Calculated properties

With PBEsol, we obtain for monoclinic AlB3N2P2 (0 1 0) (Cm) (6.1 Å film) an EA of 4.0 eV. Calculations on a Cu dopant on a Mg site (Cu_Mg) in tetragonal MgZnO2 (P-4m2) (1 in 8) with optB88-vdW (remark: doubtful: it includes the strain energy of another functional's geometry) yield a substitution energy E_sub of 5.3 eV. With PBEsol, we obtain for the neutral C vacancy (V_C) (site 2 of 3) in orthorhombic Si3C2Ge (Pmm2) (24-atom cell) a density of electronic states g(E) within roughly 0.4 eV on either side of the Fermi level of 0.196 states/eV per atom. Calculations on hexagonal InAlO3 (10-10) (P63/mmc) (11.3 Å film) with PBE+D3(BJ) yield an EA of 4.2 eV. Calculations on neutral Cu on the Sn site (Cu_Sn) (next to 2 Au and 4 Cu) in triclinic AuCu2Sn3 (P-1) (24-atom cell) with PBEsol yield a density of electronic states g(E) within roughly 0.4 eV on either side of the Fermi level of 0.345 states/eV per atom. Calculations on a Fe dopant on a W site (Fe_W) (next to 2 Mo and 6 W) in monoclinic TaW5Mo2 (Pm) (1 in 20) with r2SCAN (remark: doubtful) yield a total spin magnetic moment of the cell of 2.703 Bohr magnetons. Calculations on cubic lutetium dihydride with PBE yield an E_form of -0.7 eV per atom. Experiment gives it a formation enthalpy of -208 kJ/mol. With PBE, we obtain for tetragonal Zr3Ga2 (P4/mbm) a density of electronic states g(E) within roughly 0.2 eV on either side of the Fermi level of 1.070 states/eV per atom. Calculations on B1 hafnium nitride (0 0 1) (13.6 Å film) with RPBE yield an E_vac − EF of 1.8 eV. Experiment gives HfN (Fm-3m) a work function of 3.7 eV. Calculations on orthorhombic Ag3CuAu2In2 (Pmm2) with optB88-vdW yield a calculated E_gap of 0.0 eV. Calculations on a Pt dopant on a Co site (Pt_Co) in tetragonal La2FeCoSi2 (P-4m2) (1 in 4) with PBEsol yield an a of 3.998 Å, a unit cell dimension c of 7.237 Å, a ⟨dNN⟩ (dopant site, 4-fold coordination) of 2.429 Å and an atomic volume change ΔΩ/Ω0 of 1.129 %. With PBE, we obtain for rhombohedral KScSTe (R3m) an a of 4.054 Å and a unit cell dimension c of 23.44 Å. Calculations on an O dopant on a N site (O_N) (next to 3 La and 3 Y) in trigonal LaY2N3 (P-3m1) (1 in 12) with PBEsol yield a calculated ε(lowest unoccupied) − ε(highest occupied) of 0.000 eV. With MS2, we obtain for trigonal GaAl2P3 (11-20) (P3m1) (3.9 Å film) an IP of 6.2 eV. Calculations on As substituting for Te in a sheet of TiSTe (1 in 12) with PBEsol yield an a of 3.514 Å, a thickness t measured between outermost atomic centres of 3.192 Å, a ⟨dNN⟩ (dopant site, 3-fold coordination) of 2.575 Å and an areal strain based on area per atom of -0.987 %. Calculations on hexagonal Mn3Ir (10-10) (P63/mmc) (8.9 Å film) with RPBE (remark: doubtful) yield an E_vac − EF of 4.7 eV. With PBEsol, we obtain for a sheet of BiSb3SeS3Te2 (remark: doubtful) an IP of 5.8 eV. With rVV10, we obtain for In12Te15Se (R3m) a density of electronic states g(E) within roughly 0.4 eV on either side of the Fermi level of 0.321 states/eV per atom. Calculations on tetragonal Sc3Al2N5 (I4/mmm) with r2SCAN yield a cell volume per atom of 10 A^3/atom. With r2SCAN+SOC, we obtain for the (010) surface of Ti3WCN (Imm2) (6.4 Å film) an E_vac − EF of 3.6 eV. Calculations on 3R-calcium disilicide with r2SCAN+D3(BJ) (remark: doubtful: the average over energy may be far from the value at the Fermi level itself, and can even change the other way) yield a density of electronic states g(E) within roughly 0.4 eV on either side of the Fermi level of 0.169 states/eV per atom. With PET-MAD-S 1.6 (machine-learned potential), we obtain for trigonal Ta3Br8 (P-3m1) (remark: doubtful: it includes the strain energy of another functional's geometry) an E_form of -1.1 eV per atom. Calculations on a neutral Sc vacancy (site 3 of 3) in B-type Sc2O3 (C2/m) (45-atom cell) with r2SCAN yield a total spin magnetic moment of the cell of 3 Bohr magnetons and a maximum site-projected spin moment of 0.593 Bohr magnetons. With LDA, we obtain for trigonal GaBP2 (P3m1) (remark: doubtful: the gap is so narrow that the bands may be inverted) an electron band mass of 0.33 m0.